Task: estimate the DFT-PBEsol result for LiAg₂ intermetallic in P6/mmm, hexagonal.
Answer: formation enthalpy -0.06 eV atom⁻¹

Q: What does LAK give for KEuHfWO6 in F-43m (remark: doubtful: it includes the strain energy of another functional's geometry)?
A: The formation enthalpy is -3.01 eV atom⁻¹.

Q: What does PET-OMat-S+D3(BJ) (machine-learned potential) give for the yttrium scandium gallium nitride Y₂ScGaN₄ in R3m, rhombohedral?
A: The formation enthalpy is -1.47 eV atom⁻¹.

Task: estimate the PBE+U result for the gadolinium palladium phosphide GdPd₉P₅ in P6₃/mmc, hexagonal.
Answer: formation enthalpy -0.49 eV atom⁻¹

Q: What does DFT-PBE give for Ca2SiO4 in P63mc (remark: doubtful: it includes the strain energy of another functional's geometry)?
A: The formation enthalpy is -2.85 eV atom⁻¹.
Experiment gives Ca2SiO4 (β (larnite), P21/c) a formation enthalpy of -2255 kJ/mol (298.15 K).

Task: estimate the PBE+D3(BJ) result for wurtzite CdS.
Answer: formation enthalpy -0.70 eV atom⁻¹
In the lab, it shows a formation enthalpy of -144.3 kJ/mol, or -0.7478 eV/atom (wurtzite, 298 K).

Q: What does DFT-PBE give for W₃Ta₂CN₄ in P3m1, trigonal?
A: The formation enthalpy is -0.49 eV atom⁻¹.

Q: What does DFT-r2SCAN give for CdPbSeTe in R3m, rhombohedral (remark: doubtful: it includes the strain energy of another functional's geometry)?
A: The formation enthalpy is -0.54 eV atom⁻¹.

Q: What does PBE+D3(BJ) give for Zr2S2TeSe in P3m1?
A: The formation enthalpy is -1.39 eV atom⁻¹.

Q: What does DFT (LDA) give for Ti₂TaC₂Si in P6̄m2, hexagonal?
A: The formation enthalpy is -0.84 eV atom⁻¹.

Q: What does DFT-PBE give for infinite-layer FeSrO₂?
A: The formation enthalpy is -1.94 eV atom⁻¹.

Task: estimate the r2SCAN+rVV10 result for GeBiSb₃Se₇ in P3m1, trigonal.
Answer: formation enthalpy -0.29 eV atom⁻¹

Q: What does LAK give for Al4GeO8 in C2/m (remark: doubtful: it includes the strain energy of another functional's geometry)?
A: The formation enthalpy is -3.02 eV atom⁻¹.

Task: estimate the PET-OMat-S (machine-learned potential) result for the tantalum titanium carbide TaTiC₂ in P6̄m2, hexagonal.
Answer: formation enthalpy -0.60 eV atom⁻¹

Q: What does DFT-PBE give for La₂Au₂GePb in P3m1, trigonal?
A: The formation enthalpy is -0.77 eV atom⁻¹.

Q: What does r2SCAN+D3(BJ) give for SbB₅N₆ in P3m1, trigonal?
A: The formation enthalpy is -0.59 eV atom⁻¹.